Simulation summary

## gaseous GaH2(OH), name: dihydrido(hydroxo)gallium
ωB97M-V//ωB97X-D3(BJ) results
change in the cation's energy on relaxing from the neutral's geometry: -0.71 eV

## gaseous GeCl(NH2)3, name: triaminochlorogermane
ωB97M-V//ωB97X-D3(BJ) results
change in the cation's energy on relaxing from the neutral's geometry: -0.99 eV

## gaseous RuS3, name: ruthenium trisulfide
ωB97M-V//ωB97X-D3(BJ) results
remark: spin-contaminated
change in the cation's energy on relaxing from the neutral's geometry (the cation is rearranged): -1.54 eV

## gaseous Mo(O)HCl, name: chlorohydridooxomolybdenum
ωB97M-V//ωB97X-D3(BJ) results
change in the cation's energy on relaxing from the neutral's geometry (the cation is rearranged): -1.36 eV
change in the anion's energy on relaxing from the neutral's geometry: -0.07 eV

## gaseous VOF3, name: trifluorooxovanadium
ωB97M-V//ωB97X-D3(BJ) results
change in the cation's energy on relaxing from the neutral's geometry: -0.92 eV
change in the anion's energy on relaxing from the neutral's geometry: -0.84 eV

## gaseous GeH2(NH2)2, name: diaminogermane
ωB97M-V//ωB97X-D3(BJ) results
change in the cation's energy on relaxing from the neutral's geometry: -0.97 eV

## gaseous [LiCl]2, name: lithium chloride dimer
ωB97M-V//ωB97X-D3(BJ) results
change in the cation's energy on relaxing from the neutral's geometry: -1.20 eV

## gaseous TiCpH2, name: (cyclopentadienyl)dihydridotitanium
ωB97M-V//ωB97X-D3(BJ) results
change in the cation's energy on relaxing from the neutral's geometry (the cation is rearranged): -1.31 eV
change in the anion's energy on relaxing from the neutral's geometry: -0.21 eV